Calculated properties

DFT (PBEsol) predicts that NaAgS in F-43m, no. 216 has a B<sub>0</sub> of 50 GPa.

DFT (PBEsol) gives Au<sub>4</sub>AgIn in C2/m, no. 12 a B<sub>0</sub> of 143 GPa.

DFT (PBEsol) gives Hf<sub>6</sub>CNO in P312, no. 149 a B<sub>0</sub> of 183 GPa.

DFT (PBEsol) predicts that Cu<sub>2</sub>CdPbS<sub>2</sub>Se<sub>2</sub> in Fmm2, no. 42 has a B<sub>0</sub> of 63 GPa.

PET-OMat-S (machine-learned potential) gives MgVRu<sub>2</sub> in P4/mmm, no. 123 a B<sub>0</sub> of 156 GPa.

DFT (PBEsol) predicts that La<sub>2</sub>Zr<sub>2</sub>O<sub>5</sub>Te<sub>2</sub> in I4/mmm, no. 139 has a B<sub>0</sub> of 79 GPa.

PET-MAD-S 1.6 (machine-learned potential) gives AgCaYF<sub>6</sub> in P3, no. 143 a B<sub>0</sub> of 94 GPa.

DFT (PBEsol) predicts that NaLaScNbO<sub>6</sub> in R3, no. 146 has a B<sub>0</sub> of 97 GPa.

DFT (PBEsol) gives Y<sub>3</sub>Cd<sub>2</sub>Ag in P4/mmm, no. 123 a B<sub>0</sub> of 67 GPa.

SevenNet-l3i5 (machine-learned potential) gives NaLaSn<sub>2</sub>O<sub>6</sub> in R3, no. 146 (remark: doubtful: the cell is unstable against strain in DFT) a B<sub>0</sub> of 124 GPa.

DFT (PBEsol) gives ordered Sr<sub>0.5</sub>Ca<sub>0.5</sub>AuGa in P-3m1, no. 164 a B<sub>0</sub> of 60 GPa.

DFT (LDA) predicts that BaSr2Sb2 in P-3m1 has a B<sub>0</sub> of 33 GPa.

DFT (PBEsol) gives Rb2NaIrCl6 in I4/m a B<sub>0</sub> of 24 GPa.

DFT (PBEsol) gives Mg5ZnSe6 in Cm a B<sub>0</sub> of 50 GPa.

DFT (PBEsol) predicts that ZrRh2Au in P4/mmm has a B<sub>0</sub> of 220 GPa.

optB88-vdW gives ordered Hf<sub>0.5</sub>Ti<sub>0.5</sub>SeTe in P-3m1, no. 164 a B<sub>0</sub> of 32 GPa.

DFT (LDA) predicts that bcc vanadium (R-3m before relaxation) has a B<sub>0</sub> of 209 GPa. Experimentally, it has a bulk modulus of 161.9 GPa (298 K).

HISS predicts that SrLa2Te2F4 in I4/mmm has a B<sub>0</sub> of 73 GPa.

DFT (PBEsol) predicts that Co<sub>4</sub>Ir<sub>2</sub>Ni<sub>3</sub> in C2/m, no. 12 has a B<sub>0</sub> of 204 GPa.

PET-OMat-S (machine-learned potential) predicts that NbTi<sub>3</sub>Sb<sub>2</sub>P<sub>2</sub> in P3m1, no. 156 has a B<sub>0</sub> of 118 GPa.

PET-OMAD-S (machine-learned potential) gives ordered LaAlTe<sub>0.5</sub>Se<sub>1.5</sub> in Pm, no. 6 a B<sub>0</sub> of 54 GPa.

hybrid DFT (HSE06) gives CrCo2 in P63/mmc a B<sub>0</sub> of 285 GPa.

DFT (PBEsol) predicts that TiCu<sub>2</sub>Al<sub>2</sub> in I4/mmm, no. 139 has a B<sub>0</sub> of 124 GPa.

DFT (PBEsol) predicts that Y<sub>3</sub>Au<sub>2</sub>CuAl<sub>3</sub> in P-62m, no. 189 has a B<sub>0</sub> of 99 GPa.